{"formula": "Ba-Au-Zn compound BaAu2Zn5", "sg": "Immm", "xc": "DFT-r2SCAN", "Re εr at 633 nm wavelength": -16, "imaginary permittivity ε″ at 633 nm": 23}
{"formula": "Bi2CuSe4O12", "sg": "P21/c", "xc": "DFT-r2SCAN", "stiffness matrix element C46 [GPa]": -11.8}
{"formula": "silver chromium iridium oxide AgCrIrO6", "sg": "P-31c", "xc": "DFT-r2SCAN", "electron occupation of the 2p subshell per oxygen atom": 4.8, "DOS-weighted average of E − EF over occupied O 2p states [eV]": -4.01}
{"formula": "NaN3", "sg": "C2/m", "xc": "DFT-r2SCAN", "Pugh ratio (K/G)": 2.56, "longitudinal elastic wave velocity (vl) [km s⁻¹]": 4.54, "sound velocity vT (shear mode) [km s⁻¹]": 2.30, "average speed of sound [km s⁻¹]": 2.58, "Debye temperature (ΘD) [K]": 319, "κph,min [W m-1 K-1]": 0.88}
{"formula": "CuGd2CsTeS3", "sg": "Cmcm", "xc": "r²SCAN+rVV10", "ΔEf [eV atom⁻¹]": -1.79}
{"formula": "Ti-Ni-Al compound TiNiAl2", "sg": "P4/mmm", "xc": "DFT-r2SCAN", "unsigned quadrupole coupling constant (QCC) of Ni [MHz]": 1.24, "highest zero-field quadrupole resonance frequency of the Ni nuclei [MHz]": 0.621, "principal EFG component Vzz at the Al site [×10²¹ V/m²]": 1.78, "asymmetry parameter of the electric field gradient at Al": 0.10, "unsigned quadrupole coupling constant (QCC) of Al [MHz]": 6.31, "highest zero-field quadrupole resonance frequency of the Al nuclei [MHz]": 1.89}
{"formula": "Ni-Au-In compound NiAu14In", "sg": "Amm2", "xc": "DFT-r2SCAN", "first-neighbor distance r(Au–Au) [Å]": 2.84, "dNN(Ni–Au) [Å]": 2.84, "dNN(Au–In) [Å]": 2.86}
{"formula": "Sn2IF3", "sg": "C2221", "xc": "DFT-r2SCAN", "electron occupation of the 5s subshell per tin atom": 1.8, "centroid of the occupied Sn 5s PDOS (E_VBM = 0) [eV]": -4.33, "electron occupation of the 5p subshell per tin atom": 1.0, "centroid of the occupied Sn 5p PDOS (E_VBM = 0) [eV]": -3.93, "electron occupation of the 5p subshell per iodine atom": 5.4, "centroid of the occupied I 5p PDOS (E_VBM = 0) [eV]": -1.21}
{"formula": "indium aluminum chromium oxide InAlCr2O6", "sg": "R3", "xc": "r²SCAN+U", "magnetic moment [μ_B/atom]": 0.60}
{"formula": "Hf3Zr3In2", "sg": "Pmmm", "xc": "DFT-r2SCAN", "ΔEf [eV atom⁻¹]": -0.24}
{"formula": "Y-Ag-Au compound Y5AgAu4", "sg": "P4/mmm", "xc": "DFT-r2SCAN", "stiffness matrix element C11 [GPa]": 132, "stiffness matrix element C12 [GPa]": 69.2, "stiffness matrix element C13 [GPa]": 67.2, "stiffness matrix element C33 [GPa]": 132, "stiffness matrix element C44 [GPa]": 34.3, "stiffness matrix element C66 [GPa]": 35.0}
{"formula": "Ni-Cu-Al compound NiCu5Al2", "sg": "Pbam", "xc": "DFT-r2SCAN", "plasma frequency [eV]": 6.64, "Fermi velocity vF (rms) [×10⁵ m/s]": 7.26, "resistivity–mean free path product (ρλ) [×10⁻¹⁶ Ω m²]": 8.57, "min. plasma freq. [eV]": 6.28, "largest intraband plasma frequency [eV]": 6.96, "resistivity–mean free path product along the best axis [×10⁻¹⁶ Ω m²]": 8.13}
{"formula": "NiFe(BO3)2", "sg": "R-3", "xc": "r²SCAN+U", "CIE L*": 38, "redness (a*)": 5, "b* (CIELAB color)": -13, "C*ab": 14}
{"formula": "LiPuBr3", "sg": "P21/m", "xc": "r²SCAN+rVV10", "m(Pu) [Bohr magnetons]": 5.29}
{"formula": "C16H15ClN2O2S", "sg": "P-1", "xc": "r²SCAN+rVV10", "dNN(H–O) [Å]": 0.97, "dNN(H–N) [Å]": 1.05, "dNN(C–H) [Å]": 1.08, "dNN(C–O) [Å]": 1.23, "dNN(C–N) [Å]": 1.31, "first-neighbor distance r(C–C) [Å]": 1.38}
{"formula": "C13H14N2O6", "sg": "P1", "xc": "r²SCAN+rVV10", "energy spacing of the two uppermost valence bands [eV]": 0.61}